{"formula": "Al2SbAs", "sg": "P-4m2", "case": "interstitial Mo, an ordered alloy", "xc": "DD-RSH-CAM", "remark": "a lower state may be missing; this method missed its lab check on levels", "ZPL for capture of a valence-band hole (initial charge state 0) [eV]": 0.91, "reorganisation energy λ for hole capture by a centre of charge 0 [eV]": 0.14, "mean energy of the phonons coupled to hole capture by a centre of charge 0 [meV]": 34, "lower-bound estimate of the Huang–Rhys parameter S for hole trapping in charge state 0": 4.1, "classical NMP hole-capture barrier (initial charge state 0) [eV]": 1.05, "emission peak energy for radiative hole capture in charge state 0 [eV]": 0.77}
{"formula": "IrF6 + GeH3 → IrF5 + GeH3F (abstraction, gas phase)", "xc": "r²SCAN-D4//ωB97X-D3(BJ)", "remark": "the same calculation in ωB97M-V missed its lab check on transition metals' reaction enthalpies; a ground state's spin is unsure; strong spin-orbit coupling is left out", "heat of reaction ΔH at 298 K [kJ/mol]": -132.2}
{"formula": "bilayer of GaSe-type Ga2SSe (S-Ga-Ga-Se from the bottom) on H-MoTe2 midway between AbA BccB and AbA CaaC stacking", "case": "atomic planes listed from the bottom, A/B/C for anions, layers strained to share one in-plane unit cell", "xc": "optB86b-vdW", "remark": "not checked against measurements", "electrostatic potential jump from the vacuum below to the vacuum above [mV]": 257.4}
{"formula": "InP(110) (clean surface)", "case": "surface In atom (bonded to 3 P, and to F of the adsorbate; 0.3 Å below the adsorbate-free surface's top heavy atom) beside reacted ClF3 (split into Cl (on In and P), 2 × F (on In) and F (on P)), at a coverage of 0.68/nm²", "xc": "PBEsol ΔSCF on r²SCAN+rVV10 geometries", "remark": "its lab check passed, but had no case like this; other products may be lower", "E_B(In 3d5/2) − E_B(substrate In 3d5/2) [eV]": 0.12}
{"formula": "α-cristobalite SiO2(101) surface with 4.9 single silanol groups per nm²", "case": "band of the Si-O stretch of OH bonded to Si (mixed with the motion of the slab's own bonds; 2 modes per cell) at the reacting site before the step O-HfI3* + H → O-HfI2* + HI (earlier: HfI4 binds at O-H and loses I as HI), cell area 1.6 nm²", "xc": "rev-vdW-DF2", "remark": "not checked against measurements", "surface-normal component of the infrared intensity per cell [km/mol]": 20}
{"formula": "wz-AlN:Zn,Zr with 16.7% Zn and 16.7% Zr as percentages of all cation sites", "case": "(0001) thin film, in-plane biaxial strain +1%, one Al32Zn8Zr8N48 quasirandom supercell, homogeneous ferroelectric switching along the path through the planar h-BN-like configuration", "xc": "HSE06 on r²SCAN+rVV10 geometries", "computed bandgap energy (at the transition state) [eV]": 1.78}
{"formula": "the reactant complex of the gas-phase abstraction TaH3Cp2 + Cl → TaH2Cp2 + HCl", "case": "doublet", "xc": "ωB97X-D3(BJ)", "entropy with respect to the infinitely separated reactants (298 K, 1 bar) [J/(mol K)]": -103.8, "internuclear distance R(C–Cl) of the additional bond between the two reactant fragments [Å]": 2.54, "Mayer bond order (MBO) of the additional C–Cl bond linking the reactants": 0.25, "total Hirshfeld charge of the reactant 1 fragment [e]": 0.15, "integrated spin density on the atoms of reactant 1": 0.27}
{"formula": "bare Si(100), with buckled dimers (p(2×2))", "case": "C atom (in C12H29N3Ta; bonded to N and 3 C) of reacted Ta(NtBu)(NEt2)3 (split into C12H29N3Ta (on Si) and C4H10N (on Si)), coverage 0.42 per nm²", "xc": "PBEsol ΔSCF on r²SCAN+rVV10 geometries", "remark": "not checked against measurements; other products may be lower", "core-level C 1s binding-energy shift (relative to C bonded to N and 3 C in gaseous Ta(NtBu)(NEt2)3) [eV]": 0.36}
{"formula": "pristine (-111) facet of m-HfO2", "case": "surface O atom (bonded to 3 Hf, and to Zr of the adsorbate; 0.4 Å below the adsorbate-free surface's top heavy atom) beside intact adsorbed ZrCp(NMe2)3, at a coverage of 0.76/nm²", "xc": "r²SCAN on r²SCAN+rVV10 geometries", "ground-state partial charge on O from Bader analysis [e]": -1.37, "final-state Bader charge of O, including the core-hole charge [e]": -0.83}
{"formula": "trivalent carbon defect bonded to three silicon atoms near the interface of SiO2 on the polar faces of 4H-SiC", "case": "0.8 Å into the 4H-SiC from interface 2, the C face, (000-1), of 4H-SiC against SiO2, total charge 0, reaction: C• + NH3 → C-NH2 + H", "xc": "HSE06 + transition-state theory with a kT/h prefactor", "remark": "one path at one site in one model; not checked against measurements", "order of magnitude, log10(k/s⁻¹), of the forward rate with zero-point vibrational energy correction at 125 °C": -7.9, "order of magnitude, log10(k/s⁻¹), of the forward rate with zero-point vibrational energy correction at 400 °C": 0.8, "log10 k_−1 (k_−1 in s⁻¹, reverse step, ZPE-corrected) at 125 °C": 1.7, "log10 k_−1 (k_−1 in s⁻¹, reverse step, ZPE-corrected) at 400 °C": 6.5}
{"formula": "amorphous InGaZnO4 with 6.9 OH groups/nm²", "case": "O atom (in C3H7AlO; bonded to C and Al, and to Ga of the surface) of the adsorbed product of the step O-H* + O-AlMe(OiPr)* → (O)2Al(OiPr)* + CH4 (earlier: AlMe2(OiPr) monomer binds at O-H and loses Me as CH4), at a coverage of 0.86/nm²", "xc": "r²SCAN on r²SCAN+rVV10 geometries", "remark": "one small patch, and a learned potential made the glass; the surface is metastable, as it has a lower form; the product may have lower forms", "ground-state partial charge on O from Bader analysis [e]": -1.34, "final-state Bader charge of O, including the core-hole charge [e]": -0.79, "adsorbate Bader electron gain in the core-hole state (overstates charge transfer)": 0.23}
{"formula": "hydroxylated w-ZnO(0001) with a bridging OH coverage of 5.6 nm⁻²", "case": "surface O atom (bonded to 2 H and Zn; donating an H bond to I, donating an H bond to O; 0.6 Å above the adsorbate-free surface's top heavy atom) beside reacted SiH2I2 (split into SiH2 (on O) and 2 × I (on Zn)), at a coverage of 0.92/nm²", "xc": "HSE06 ΔSCF on r²SCAN+rVV10 geometries", "remark": "its lab check passed, but had no case like this; the slab has an unscreened polarization field; the slab's own field lowers the top's lines by roughly 0.2 eV against the substrate's; other products may be lower", "BE(O 1s) relative to E_vac of the surface prior to adsorption (single-line experimental calibration) [eV]": 536.31, "E_B(O 1s) − E_B(substrate O 1s) [eV]": 3.20}
{"formula": "Pca2₁ ZrO2 with La on 9.38% and V on 9.38% of the cation sites", "case": "unstressed, a single quasi-random Zr26La3V3O64 supercell, uniform P reversal in which polar and spacer layers trade places", "xc": "LDA", "remark": "not checked against measurements; the polar phase is strongly distorted", "ΔE_sw (switching barrier) [meV per formula unit]": 31.3, "ΔE between final and initial polarization states, E_final − E_initial, with dopants kept on their original sites [meV per formula unit]": 9.4, "c-axis spontaneous polarization, half the polarization change on switching [μC/cm²]": 46.9}
{"formula": "substitutional S on the O site near the interface of amorphous HfO2 on monolayer WS2", "case": "at a depth of 6.0 Å in amorphous HfO2 from interface 1, 3-fold coordinated by Hf", "xc": "HSE06+D3(BJ)", "remark": "one site in one model; shallow levels aren't counted", "thermodynamically stable charge state for a Fermi energy at the VBM of single-layer WS2 [e]": 2, "equilibrium charge state (E_F at the 1L-WS2 CBM) [e]": 0.00}
{"formula": "Al2O3 on Al0.25Ga0.75N(0001)", "case": "N atom (bonded to 2 Ga at 1.87 to 1.98 Å and 2 Al at 1.92 to 1.94 Å; 3.3 Å from the defect's centre; 4.1 Å into the Al0.25Ga0.75N from the interface at the Ga face (0001) of Al0.25Ga0.75N) at an N vacancy (charge +3; 4.0 Å into the Al0.25Ga0.75N from the interface at the Ga face (0001) of Al0.25Ga0.75N) in a stack", "xc": "HSE06 ΔSCF", "remark": "atoms' shifts narrowly missed their lab check; one small model of the interface; the glass has partly ordered", "ΔE_B(N 1s) with respect to the mean E_B inside the Al0.25Ga0.75N without the defect [eV]": 1.34}
{"formula": "a-Ti48Si12O40", "case": "static configuration from a melt quench", "xc": "PBEsol + Kubo-Greenwood", "remark": "the same calculation in r2SCAN missed its lab check on glasses; the true value may be far higher, owing to localization; a learned potential made the glass", "zero-temperature resistivity [micro-ohm cm]": 302}
{"formula": "the aqueous cleavage of the Si-O bond of Si(NH2)(OH)2-OSiH3 (a cluster model of silicon oxynitride) by HF with HCl", "case": "3 further explicit waters, etchant at 1 mol/L, its parts already together, associative path", "xc": "ωB97M-V/SMD//B3LYP-D4", "remark": "this method missed its lab check", "electronic complexation energy (reactant complex minus separated reactants) [kJ/mol]": -101.2, "electronic energy of the Si–F bond-forming first transition state with respect to the separated reactants [kJ/mol]": -87.0, "E_el(INT1, adduct) − E_el(separated reactants) [kJ/mol]": -142.0, "electronic energy ΔE of the second TS (transfer of H) measured from the separated reactants [kJ/mol]": -100.6, "electronic energy of the second intermediate (adduct) relative to the isolated reactants [kJ/mol]": -108.5, "TS3 electronic energy (Si-O bond breaks, vs. free reactants) [kJ/mol]": -94.2}
{"formula": "AlSb", "sg": "F-43m", "case": "recoiling Sb atom, bonded to 4 Al, 144-atom cell at 0 K, kicked along [-0.2 -1 -0.57], 29° from pointing at a bonded neighbour, on a line that passes 1.3 Å from the Al atom 2.3 Å ahead, one trajectory after a recoil of 17.2 eV", "xc": "RPBE on r²SCAN geometries", "remark": "not checked against measurements", "max. PE over trajectory frames (perfect lattice taken as zero) [eV]": 12.64}
{"formula": "amorphous multicomponent oxide with In, Ga and Zn cations in a mole ratio of 2:1:3", "case": "Zn atom (bonded to 4 O; 3.84 Å from the defect) at an O vacancy holding one H (charge -1; as H on metal; the missing O was bonded to 2 In and 2 Zn; nearest metals Zn at 1.7 Å, In at 1.8 Å, Zn at 2.0 Å, In at 2.4 Å and In at 3.5 Å)", "xc": "r²SCAN", "remark": "not checked against measurements; a learned potential made the glass; it may ionize in a larger cell; metals trap two of the electrons, and in HSE06 such forms are almost never as stable as charge +1; without the cell's charged background, about 0.2 eV higher per unit of positive charge; with the core hole its sign may differ", "initial-state Zn 1s binding energy relative to the average for zinc in the defect-free film [eV]": -0.28, "ΔE_B(Zn 1s, initial state) with respect to the same site in the defect-free cell [eV]": 0.03}
{"formula": "an O vacancy with added H near the interface of amorphous La2O3 on amorphous SiO2", "case": "3.1 Å into the amorphous La2O3 from interface 1", "xc": "r²SCAN", "remark": "one site in one model; not checked against measurements", "dissociation energy for release of a free H atom, defect charge q = +1 in both initial and final states [eV]": 3.47, "dissociation energy for release of a free H atom, defect charge q = 0 in both initial and final states [eV]": 3.47}
{"formula": "amorphous InZnO_x (In/Zn = 1/3)", "case": "Zn atom (bonded to 4 O; 2.74 Å from the defect) at interstitial H (charge -1; as H on metal; nearest metals Zn at 1.6 Å, Zn at 2.4 Å, Zn at 2.4 Å, Zn at 2.7 Å and Zn at 3.2 Å)", "xc": "r²SCAN", "remark": "not checked against measurements; a learned potential made the glass; usually not the lowest form at this charge; includes a lasting rearrangement of the glass; without the cell's charged background, about 0.2 eV higher per unit of positive charge; with the core hole its sign may differ", "initial-state Zn 1s binding energy relative to the average for zinc in the defect-free film [eV]": 0.24, "ΔE_B(Zn 1s, initial state) with respect to the same site in the defect-free cell [eV]": -0.02}
{"formula": "sphalerite-type CdTe", "case": "Cu substituting for Cd, minimum-energy configuration at every charge state", "xc": "r²SCAN", "remark": "not checked against measurements", "diagonal component of the isotropic elastic dipole tensor, P_11 = P_22 = P_33 (charge state -1, E_F at VBM, positive for lattice expansion) [eV]": -6.3}
{"formula": "gas-phase dissociation IrCp(CO)(thf) → Ir(CO)(thf) + Cp", "case": "thf: tetrahydrofuran", "xc": "B2GP-PLYP-D3(BJ)//ωB97X-D3(BJ)", "remark": "not checked against measurements", "ΔE_diss(0 K) [eV]": 3.04}
{"formula": "alpha-phase Al2O3 with a clean exposed (1-102) plane", "case": "ordered monolayer of the amine C10H6F17N (R-NH2 → RNH2*, R = 1H,1H,2H,2H-perfluorodecyl), molecular coverage 2.05 nm⁻², 1 per periodic cell", "xc": "rev-vdW-DF2", "remark": "not checked against measurements", "reaction energy per molecule relative to the uncoated surface and gas-phase molecules (negative = favorable) [eV]": -2.52, "area-normalized reaction energy with respect to the uncoated substrate and the vapor (negative values favorable) [eV/nm²]": -5.2}
{"formula": "amorphous GaZnO_x (Ga/Zn = 1/5)", "case": "O atom (bonded to 4 Zn at 1.93 to 2.09 Å), quenched structure 7, no defects", "xc": "HSE06 on r²SCAN geometries", "remark": "such values missed their lab check; a learned potential made the glass", "oxygen-17 quadrupolar coupling C_Q [MHz]": 2.51}
{"formula": "inward diffusion of F at the Cu(100) surface", "case": "the most weakly bound atom of an adsorbed layer of 10.2 F atoms/nm² (6 per cell), with the others left on the surface, from its most stable site on the surface to that 2.15 to 4.3 Å deep", "xc": "RPBE on rescaled rev-vdW-DF2 geometries", "remark": "not checked against measurements; a lower route may have been missed; the saddle leads to a state with another adatom moved", "overall ΔE‡ (no ZPE correction) [eV]": 2.39}
{"formula": "Sb at the Σ9 (221)[1-10] symmetric tilt grain boundary in bcc Mo", "case": "one solute atom per 0.89 nm²", "xc": "r²SCAN", "remark": "not checked against measurements", "E(solute at its most stable site on either fracture surface) − E(solute on a substitutional site in bulk Mo) [eV]": -3.53}
{"formula": "aqueous cleavage of the Ge-H bond of GeH2(GeH3)-H (a cluster model of germanium) by HF with H3O⁺", "case": "3 additional explicit water molecules, 1 M preassociated etchant, direct pathway without adduct formation", "xc": "ωB97M-V/SMD//B3LYP-D4", "remark": "this method missed its lab check; ωB97M-V's barriers for Ge and SiGe are far above those from measured etch rates", "gas-phase electronic component of the free-energy barrier at 25 °C [kJ/mol]": 77.8, "implicit solvation contribution to the free energy barrier at 25 °C [kJ/mol]": 7.6, "contribution of the zero-point energy change to the free energy of activation at 25 °C [kJ/mol]": 0.2, "ΔH_therm contribution to ΔG‡(25 °C) [kJ/mol]": 1.9, "−TΔS‡ at 25 °C [kJ/mol]": 47.0}
{"formula": "Ru", "sg": "P6_3/mmc", "case": "interstitial N paired with Si substituting for Ru, separated by 4.50 Å, 1 host atom adjacent to both, 6 Ru around N, 96-site supercell", "xc": "r²SCAN", "change in relaxation volume upon pair formation [Å3]": -0.3, "largest displacement among the host lattice atoms [Å]": 0.15, "Bader charge on Si [e]": 0.36, "d_min(Si-Ru) [Å]": 2.57, "displacement of Si from the ideal lattice site [Å]": 0.07, "Bader charge on N [e]": -1.08}
{"formula": "one S atom on suspended graphene with a hexagonal hexavacancy whose 6 edge carbons are substituted with O", "xc": "HSE06-D3(BJ) on r²SCAN+rVV10 geometries", "remark": "barely checked against measurements", "ΔE_trap at the deepest site (relative to a pristine-sheet adatom, negative if trapped) [eV]": -1.31}
{"formula": "Pca2₁ Hf0.5Zr0.5O2 with Sr on 6.25% and Nb on 12.5% of the cation sites", "case": "unstressed, a single quasi-random Hf13Zr13Nb4Sr2O64 supercell, uniform P reversal in which polar and spacer layers trade places", "xc": "r²SCAN", "remark": "not checked against measurements; another path to the same state is lower", "ΔE_sw (switching barrier) [meV per formula unit]": 38.1}
{"formula": "Ho-doped polar orthorhombic ZrO2 (Pca2₁) with Ho on 6.25% of cation sites and charge-compensating vacancies on 1.56% of O sites", "case": "stress-free, one Zr30Ho2O63 SQS, monodomain, 1 = long axis, 3 = polarization direction with fluorite as the nonpolar reference", "xc": "HSE", "remark": "not checked against measurements", "d33 [pm/V]": -1.4, "d31 [pm/V]": -3.3, "d32 [pm/V]": -2.7, "d15 [pm/V]": -3.6, "d24 [pm/V]": 7.5, "d33,f of a substrate-clamped film along the c axis [pm/V]": -3.15}